First-principles data

A H_i^{0} center in MgZr2In in I4/mmm (32-atom cell, from the pure elements) was studied in r2SCAN+SOC, where its formation enthalpy equals -0.7 eV.
A (001) slab of Au5Sn4 in I4/m (8.1 Å film) was studied in DFT (PBEsol), where its electron work function equals 4.5 eV.
Within hybrid DFT (HSE06), a (001) slab of alpha-BaCu2Se2 (10.6 Å film) is found to have a CBM depth below vacuum of 2.0 eV.
Within HSE12s, an Al_Ag^{0} center (site 1 of 3) in LaAg6Al6 in C2/m (26-atom cell) is found to have a density of states N(E) averaged over approximately EF ± 0.4 eV of 0.280 states/eV per atom.
Within DFT (r2SCAN), Zn substituting for Al in Co3PtAl4 in P4/mmm (1 in 16) is found to have an energy of substitution of 1.0 eV.
MgPd2Cu in I4/mmm was studied in HSEsol, where its density of states N(E) averaged over approximately EF ± 0.4 eV equals 0.178 states/eV per atom.
Within MACE-MPA-0 (machine-learned potential), a (11-20) slab of EuPdP in P63/mmc (8.2 Å film) is found to have a surface energy σ of 1.1 J m-2.
A (110) slab of Sr2MgBi2 in Cmc21 (9.4 Å film) was studied in DFT (PBEsol), where its ionization potential equals 3.1 eV.
A Sb_Pb center (next to 6 Te) in Pb7S2Te5 in P-1 (1 in 14) was studied in optB86b-vdW (remark: doubtful: it includes the strain energy of another functional's geometry), where its energy of substitution equals 1.1 eV.
TiCo2P2 in P-3m1 was studied in DFT (LDA), where its density of states N(E) averaged over approximately EF ± 0.2 eV equals 0.777 states/eV per atom.
V5Ga2Si in Fmmm was studied in DFT (PBEsol), where its density of states N(E) averaged over approximately EF ± 0.4 eV equals 0.616 states/eV per atom.
Within DFT (PBEsol), a Hf_Ta center (site 2 of 2) in SrTa4O11 in P6322 (1 in 8) (remark: doubtful: the moment doesn't fit the electron count, so bands are partly filled on this k-mesh) is found to have a calculated largest energy gap near the Fermi level of 3.537 eV and a calculated occupied-unoccupied gap of 0.000 eV.